Cu₃MgO₄ (space group P3m1, #156) by PW91 => density of electronic states g(E) within roughly 0.2 eV on either side of the Fermi level 0.938 states/eV per atom, maximum site-projected spin moment 0.000 Bohr magnetons
In3GaSb4 (space group Cm) by GGA-PBE => shortest Sb–neighbor distance in the first coordination shell 2.701 Å, longest Sb–X distance (X = first-shell neighbor) 2.897 Å
SiO₂ (space group Imma, #74) by CHGNet 0.3.0 (machine-learned potential) => lowest zone-centre optic mode frequency (negative when imaginary) 54.68 cm-1
ZnGeAs2 (space group P-4m2) by GGA-PBEsol => total energy with respect to the I4̄2d structure 23.69 meV/atom